First-principles data

1. pristine TiN (100) facet, surface Ti atom (bonded to H and 5 N; 0.1 Å above the adsorbate-free surface's top heavy atom) beside reacted HI (split into I (on Ti) and H (on Ti)), coverage 0.86 per nm²: r2SCAN+rVV10 (remark: other products may be lower) bond length d(Ti-H) 1.75 Å, shortest Ti–N bond 2.12 Å, length of the longest titanium–nitrogen bond 2.23 Å